First-principles data

With HSE06 on r2SCAN geometries, we obtain for an In atom (with a share of the trapped electrons; neighbours O at 2.28 and 2.30 Å; nearest metal Zn at 3.41 Å; 3.56 Å from the defect) at interstitial H (charge -1; as a hydroxyl; nearest metals Ga at 2.3 Å, In at 2.6 Å, Zn at 3.0 Å, Ga at 3.1 Å and In at 3.1 Å) in amorphous InGaZnO₄ with a low mass density of 4.75 g cm⁻³ (remark: such values missed their lab check, which had only other elements; a learned potential made the glass; metals trap two of the electrons, and in HSE06 such forms are almost never as stable as charge +1) a quadrupole coupling C_Q of ¹¹⁵In of 302 MHz and a field-gradient asymmetry η of 0.27.
Calculations on an In atom (bonded to 6 O; 3.86 Å from the defect) at an O vacancy (charge +2; the missing O was bonded to 3 In; nearest metals In at 2.1 Å, In at 2.4 Å, In at 2.5 Å, Ga at 3.1 Å and Zn at 3.5 Å) in amorphous oxide with a metal composition of In:Ga:Zn = 5:1:3 with LAK on r2SCAN geometries (remark: such values missed their lab check, which had only other elements; a learned potential made the glass) yield a quadrupole coupling C_Q of ¹¹⁵In of 216 MHz.